First-principles data

Within DFT-LDA, polar orthorhombic (Pca21) HfO2 with Sc on 6.25% of the cation sites, compensating vacancies on 1.56% of the O sites and uncompensated vacancies on 3.12% of the O sites (stress-free, one quasi-random Hf30Sc2O61 cell, uniform polarization reversal with oxygen crossing the cation planes, through Pbcm) (remark: not checked against measurements) is found to have a polarisation switching barrier of 154.0 meV per formula unit, an end-point energy difference of the switching path (final minus initial) at fixed dopant arrangement of 15.9 meV per formula unit and a half the switched polarization along c of 66.5 μC/cm2.